Simulation summary

amorphous SiO₂ with 4.1 OH/nm², band of the symmetric C-H stretch of CH3 bonded to C (2 modes per cell) at the reacting site before the step O-H* + (O)2Hf(NEtMe)2* → (O)3Hf(NEtMe)* + HNEtMe (earlier: Hf(NEtMe)4 binds at O-H and loses NEtMe as HNEtMe, then the grafted group loses NEtMe as HNEtMe to another O-H), in-plane cell area of 1.5 nm² by PBEsol (remark: such values missed their lab check in r2SCAN+rVV10; one small patch, and a learned potential made the glass) -> harmonic band position averaged over modes with intensities as weights 2931 cm⁻¹